Formula, Symmetry, System, Functional, Mean isomer shift δ with respect to InSb [mm/s]
monoclinic Sm3Pt7Sb4, C2/m, 121Sb Mössbauer spectrum, DFT (r2SCAN), 1.40
Ba2Rh3IrSb4, P-4m2, 121Sb Mössbauer spectrum, DFT (r2SCAN), 1.18